Cs3NbO4 (Imm2), -1.5% biaxial strain in the (001) plane by HSE06 hybrid DFT => lattice parameter a 6.556 angstrom, b-axis lattice constant 9.024 angstrom, cell parameter along the c axis 7.137 angstrom, ρ_calc 4.370 g/cm³, average nearest-neighbor distance ⟨d_NN⟩ 2.213 angstrom, shortest bond length from Cs to its first coordination sphere 2.788 angstrom
Mn2NiO2F5 (P-1) by PBE+U => lattice parameter a 5.925 angstrom, b-axis lattice constant 6.711 angstrom, cell parameter along the c axis 7.448 angstrom